Crystal & Symmetry & System & Method & Result & measured \\
\hline
FeOsSi2 & Fm-3m & - & DFT (r2SCAN) & net magnetization 0.00 μ_B/atom & - \\
β-Ta$_{2}$H & - & - & DFT (r2SCAN) & ρ 15.58 g/cc; energy above the convex hull of competing phases -17 meV atom⁻¹; atomisation energy per atom 6.27 eV per atom; N(E$_{F}$) 0.48 per eV per atom & - \\
LiGe$_{2}$As$_{3}$ & Cc & - & hybrid DFT (HSE06) & net magnetization 0.00 μ_B/atom & - \\
CsInSnTe$_{4}$ & I222 & element: In & PET-OMAD, harmonic (on a structure that the potential relaxed and DFT didn't) & frequency of the softest zone-centre optic mode with a machine-learning interatomic potential (negative when imaginary) -13 cm^-1; maximum phonon frequency at Γ from a machine-learned interatomic potential (no NAC) 201 cm^-1; lowest cell-doubling zone-boundary phonon frequency (MLIP, imaginary modes shown as negative) -12 cm^-1; imaginary soft-mode frequency from an ML potential (most negative value, 0 if none) -13 cm^-1; highest phonon frequency from a machine-learned interatomic potential 204 cm^-1 & - \\
CaGa2Br5Cl & P212121 & window: 120 400 & DFT (r2SCAN) & frequency of the most intense Raman mode in the 120–400 cm⁻¹ range 180 cm^-1; Raman scattering efficiency of the strongest peak in the 120–400 cm⁻¹ range 258.1 10⁻⁹ per cm and steradian; Raman efficiency summed over all non-longitudinal modes between 120 and 400 cm⁻¹ 625.0 10⁻⁹ per cm and steradian; Raman area ratio A$_{peak}$/A$_{total}$ (strongest peak within 120–400 cm⁻¹ over full spectrum) 27 %; maximum phonon frequency ω$_{max}$ at the Gamma point (no NAC) 341 cm^-1 & - \\
NbWCN & P3m1 & - & a learned potential, which relaxed it where DFT didn't & MLIP equilibrium volume V$_{0}$ 10.56 A^3/atom; formation energy ΔE$_{f}$ predicted by a machine-learned interatomic potential (MLIP) for its own relaxed structure -0.621 eV per atom; E$_{hull}$ (ML potential only, no DFT relaxation) 112 meV atom⁻¹ & - \\
Sr$_{2}$La$_{2}$N$_{3}$H & R$\bar{3}$m & - & hybrid DFT (HSE06) & theoretical electronic band gap 1.61 eV & - \\
Na2HgSnTe4 & I-4 & - & r2SCAN+rVV10 & ρ 4.88 g/cc; energy above the convex hull of competing phases 44 meV atom⁻¹; atomisation energy per atom 2.57 eV per atom & - \\
HBO$_{2}$ & Pna2$_{1}$ & - & DFT (r2SCAN) & formation enthalpy -1.94 eV per atom & HBO2 (phase not stated): formation enthalpy -794.25 kJ/mol (298.15 K) \\
rock-salt SrO & - & - & DFT (r2SCAN) & hole effective mass in the heaviest direction 1.41 m_e; splitting between the top two valence bands at the VBM 0.00 eV; smallest splitting between the lowest and next conduction bands near the conduction band minimum 4.39 eV; minimum VB1–VB2 splitting over states near the VBM 0.00 eV; energy separation between the CBM and the opposite-spin conduction band edge 0.00 eV; magnitude of the exchange splitting of the valence band edge 0.00 eV & - \\
Mg2Au2Al & I4mm & - & DFT (r2SCAN) & net magnetization 0.00 μ_B/atom & - \\
SbSeI & Pnma & - & hybrid DFT (HSE06) & theoretical smallest valence-to-conduction band separation at the same k-point 2.05 eV & - \\